{"formula": "monoclinic HfO2", "sg": "P21/c", "case": "Mg on Hf's site, charge +1, 1 unpaired electron", "xc": "r2SCAN", "distance of the magnesium atom from its nominal lattice position [angstrom]": 0.42}